Calculated properties

[Fe(CH₃N₅)(OH)(H₂O)₄]²⁺(aq), octahedral, sextet, ligand bound by 1 ring N, protonated at ring N; ligand, in any protonation state: 5-aminotetrazolate by B3LYP-D4/C-PCM with 12 explicit outer waters -> Fe–N(ligand ring) bond length (mean) 2.145 Å, average Fe–OH bond length 1.884 Å, mean Fe–O(water) bond distance 2.087 Å, hydrogen-bond number N_HB (donor: solute, acceptor: outer waters) 9, number of H-bonds accepted by the solute from the outer waters 3
aqueous [Fe(CH3N5)2(OH)2(H2O)2]⁺, octahedral, sextet, ligand bound by 2 ring N, protonated at ring N ×2; ligand, in any protonation state: 5-aminotetrazolate by B3LYP-D4/C-PCM with 12 explicit outer waters -> Fe–N(ligand ring) bond length (mean) 2.206 Å, average Fe–OH bond length 1.920 Å, mean Fe–O(water) bond distance 2.129 Å, hydrogen-bond number N_HB (donor: solute, acceptor: outer waters) 8, number of H-bonds accepted by the solute from the outer waters 6
[Fe(C₆H₅N₃)(H₂O)₅]²⁺(aq), octahedral, quintet, ligand bound by 1 ring N, protonated at ring N; ligand, in any protonation state: benzotriazole by B3LYP-D4/C-PCM with 12 explicit outer waters -> Fe–N(ligand ring) bond length (mean) 2.196 Å, mean Fe–O(water) bond distance 2.176 Å, hydrogen-bond number N_HB (donor: solute, acceptor: outer waters) 11, number of H-bonds accepted by the solute from the outer waters 5
[Fe(C₃H₄N₂)(H₂O)₅]³⁺(aq), octahedral, sextet, ligand bound by 1 ring N, protonated at ring N; ligand, in any protonation state: imidazole by B3LYP-D4/C-PCM with 12 explicit outer waters -> Fe–N(ligand ring) bond length (mean) 2.081 Å, mean Fe–O(water) bond distance 2.045 Å, hydrogen-bond number N_HB (donor: solute, acceptor: outer waters) 10, number of H-bonds accepted by the solute from the outer waters 1
aqueous [Fe(C6H5N3)(H2O)5]³⁺, octahedral, sextet, ligand bound by 1 ring N, protonated at ring N; ligand, in any protonation state: benzotriazole by B3LYP-D4/C-PCM with 12 explicit outer waters -> Fe–N(ligand ring) bond length (mean) 2.138 Å, mean Fe–O(water) bond distance 2.038 Å, hydrogen-bond number N_HB (donor: solute, acceptor: outer waters) 11, number of H-bonds accepted by the solute from the outer waters 2